GaAl3P4 in P-43m, Ir on Ga's site, an ordered alloy
functional: HSE
shortest Ir–P bond length, q = -1: 2.33 Å
off-centre displacement of the Ir atom at charge -1: 0.00 Å